Computed values

crystal & space group & system & functional & remark & result \\
\hline
PdCu6Au & P4/mmm & 197Au Mössbauer effect & r²SCAN & - & Mössbauer quadrupole splitting of gold -0.18 mm/s; Vzz at the Au nucleus -1.67 ×10²¹ V/m²; EFG asymmetry parameter η at the Au site 0.00 \\
silver indium tungstate (AgInW2O8) & P2/c & W-on-In antisite defect, under the most favorable growth conditions for the defect & r2SCAN with HSE06 band edges & further charges may be stable & defect formation energy with EF halfway between the VBM and CBM 2.84 eV \\
amorphous Sb24Te46Se30 & - & - & r2SCAN with HSE06's shift & - & computed optical band gap (Tauc) 0.911 eV; real part of the refractive index at 1550 nm 3.917 \\
TlHgAsS3 & Cmce & electrons & r2SCAN with spin–orbit coupling & - & Seebeck coefficient at 300 K and a carrier concentration of 1e+21 cm⁻³ -59 μV K⁻¹ \\
Ba2YAuO6 & Fm-3m & holes & HSE06 with spin–orbit coupling & - & Seebeck coefficient at 900 K and a carrier concentration of 1e+18 cm⁻³ 872 μV K⁻¹; Seebeck coefficient at 900 K and a carrier concentration of 1e+19 cm⁻³ 674 μV K⁻¹; Seebeck coefficient at 900 K and a carrier concentration of 1e+20 cm⁻³ 476 μV K⁻¹; Seebeck coefficient at 900 K and a carrier concentration of 1e+21 cm⁻³ 280 μV K⁻¹ \\
LaRhAuGe2 & P4/nmm & - & r²SCAN & - & Au quadrupolar coupling magnitude 96.9 MHz; highest NQR transition frequency for Au 48.5 MHz \\
hexagonal CuS(0001)/orthorhombic BaH2(100) & - & - & r2SCAN+rVV10 & - & d_min (film–substrate) 1.57 angstrom; interface dipole potential step ΔV 1.14 eV \\
AgHg2PaI6 & P-3m1 & - & r2SCAN+rVV10 & - & Vzz at the Hg nucleus 1.32 ×10²¹ V/m²; EFG asymmetry parameter η at the Hg site 0.00; Hg quadrupolar coupling magnitude 12.4 MHz; highest NQR transition frequency for Hg 6.20 MHz \\
Sc2Fe2Ge2C & C2/m & - & r2SCAN with spin–orbit coupling & - & m_orb(Fe) for M ∥ [201] 0.057 μB; Fe orbital moment for magnetization along the b axis 0.035 μB \\
MoFe2Pt8 & C2/m & - & r2SCAN with spin–orbit coupling & - & magnetic anisotropy constant K 1.27 MJ/m³; magneto-crystalline anisotropy energy E_MCA 0.65 meV per magnetic atom; magnetocrystalline anisotropy field μ₀H_A 5.4 T; hardness parameter κ 2.15; theoretical maximum energy product 69 kJ/m³ \\
TaFeCo2 & P4/mmm & - & r2SCAN with spin–orbit coupling & - & magnetic anisotropy constant K -1.40 MJ/m³; magneto-crystalline anisotropy energy E_MCA -0.14 meV per magnetic atom \\
YFe4Al8 & I4/mmm & - & r2SCAN with spin–orbit coupling & - & magnetic anisotropy constant K -0.11 MJ/m³; magneto-crystalline anisotropy energy E_MCA -0.031 meV per magnetic atom \\